Simulation summary

β-K2CO3 [C2/c, No. 15] by HSE06, of the electrons alone, at long wavelengths -> refractive index anisotropy (Δn) 0.117, optical refractive index 1.482; vs experiment: K2CO3 (phase not stated): refractive index = 1.531 (anisotropic crystal)
ScNbTe4 [P-3m1, No. 164] by r2SCAN+rVV10 -> net magnetic moment μ 0.00 μB per atom
CaPbPoTe [P4/mmm, No. 123] by derived from perturbation theory for the dielectric response (r2SCAN) -> maximum principal refractive index n_max 4.33, ⟨Z*⟩(Pb) 6.04 e
MoIn5Se2 [P-3m1] by r2SCAN+rVV10, from the Fermi surface -> mean intraband plasma frequency 5.34 eV